{"formula": "ZnIn2SnAs4", "sg": "I-42m", "case": "O at an interstitial site", "xc": "the study of a defect (r2SCAN+rVV10, against HSE06's band edges)", "defect's formation energy in mid-gap, under the growth that favours it [eV]": 1.62, "interstitial's formation energy in mid-gap, from its element [eV]": -1.11}